At the r²SCAN on r²SCAN+rVV10 geometries level, reacted SiCl4 (split into Cl3Si (on Hf and O) and Cl (on Hf)) on pristine ($\bar{1}$11) facet of m-HfO$_{2}$ (coverage 0.76 × 10¹⁴ cm⁻²) (remark: other products may be lower) shows a vacuum-level shift upon adsorption (vs. the adsorbate-free surface) of 0.00 eV.